Nb₃WO₈ (No. 221), +0.8% uniaxial strain along [111] / DFT-PBEsol / average DOS within approximately ±0.4 eV of the Fermi level: 1.041 states/eV per atom / E_strain: 0.194 meV/atom / stress along the uniaxial loading direction (positive for tension): 1.009 GPa
MgAg₂SnTe₄ (No. 82) / MACE-MPA-0 (machine-learned potential) (remark: without LO-TO splitting) / highest-frequency Γ mode without LO–TO splitting: 215 cm-1
ordered In₀.₄Al₀.₄Ga₀.₂Sb₀.₈As₀.₂ (No. 44) / DFT-PBEsol / ΔH_f: -0.1 eV per atom
ordered Mg₀.₂₅Cd₀.₅Zn₀.₂₅S (No. 160) / SevenNet-0 (machine-learned potential) / elastic constant C44: 16.05 GPa / Poisson's ratio from the Hill-averaged bulk and shear moduli: 0.348 / speed of sound (longitudinal, polycrystalline): 4.627 km s⁻¹ / S-wave velocity of the polycrystalline material: 2.231 km s⁻¹ / elastic-constant Debye temperature T_D: 259.2 K